Calculated properties

Task: estimate the result of a mean-field microkinetic model on optB88-vdW//rev-vdW-DF2 (worse than guessing on published processes) for thermal ALD of Pt on Pt(111) from Pt(CH3)3Cp, then NH3 (doses: 10 Pa for 2 s then 100 Pa for 10 s, with 5 s purges) (remark: this model missed its lab check; the precursor already loosens a ligand as it lands; the model has no sink for the precursor's carbon, so any that stays limits growth; no growth of Pt, with solid C favoured; that may be false, as this functional puts deposition too far uphill).
Answer: net GPC (Pt, 100 °C) 0.0077 atoms/nm², net GPC (Pt, 200 °C) 0.00 atoms/nm², net GPC (Pt, 300 °C) 0.00 atoms/nm² and net GPC (Pt, 400 °C) 0.072 atoms/nm²